Calculated properties

Within rev-vdW-DF2, MoF6* → MoF5* + F* on Mo(110) precovered with 5.3 H/nm² (1.12 nm² cell) (remark: DFT didn't follow the whole path; the saddle is mainly another motion than the bond's breaking; further bonds break past the saddle) is found to have a length of the breaking Mo-F bond in the transition state of 2.16 Å, a transition-state imaginary-mode wavenumber with immobile slab atoms, sign dropped of 43 cm^-1, a net adsorbate charge at the transition state from Bader analysis of -1.71 e and a zero-point energy contribution to the forward activation barrier of -0.01 eV.